Computed values

Q: What does PBEsol give for oxygen incorporated interstitially at the boundary between (113) twins in the C54 phase of TiSi₂ (1.4 at./nm² of solute, a < b < c) (remark: not checked against measurements)?
A: The segregation energy from the same sort of site in bulk TiSi2 (negative if bound) (most stable site) is -2.04 eV.